First-principles data

When Si on Hf's site near the interface of Hf0.5Zr0.5O2/SiO2 on Si(001) (0.8 Å into the amorphous SiO2 from interface 2, the first interface of SiO2 with Hf0.5Zr0.5O2, at a site bonded to 5 O) is calculated with HISS (remark: one site in one model; a metastable level in HSE06; the same calculation in HSE06 missed its lab check), the (-1/-2) charge transition level above the Si VBM is 1.09 eV. When the gallium-vacancy pair (GaAl–VO) in θ-Al2O3 (charge +1, spin 1/2, on the Al site with 4 O at a mean 1.77 Å and the O site with 3 Al at a mean 1.83 Å, about Cs symmetry, nucleus: Al with 5 O at 1.83 to 1.96 Å, 3.36 Å from the atom with the most spin, mean of 2 alike) is calculated with HSE (remark: this charge is never the stable one), the aluminum-27 nuclear quadrupole coupling eQV_zz/h is 8.35 MHz, the quadrupole asymmetry parameter is 0.43, the net unpaired spin inside the atomic Voronoi polyhedron is 0.076 electrons, the s-orbital spin population in the atom's PAW sphere is 0.002 electrons, the p contribution to the site's PAW-sphere spin magnetisation is 0.006 electrons and the d-projected spin magnetization within the atom's PAW sphere is 0.004 electrons.